DFT results

| crystal | symmetry | case | functional | remark | substitutional energy [eV] |
|---|---|---|---|---|---|
| Al8Hf3Sc | P3m1 | Si_{Al} center (site 3 of 4), 1/24 substitution | r2SCAN+rVV10+SOC | doubtful: it includes the strain energy of another functional's geometry | 0.11 |
| GaPTa4 | P4/mcc | Al_{Ga} center, 1/4 substitution | r2SCAN | - | 0.19 |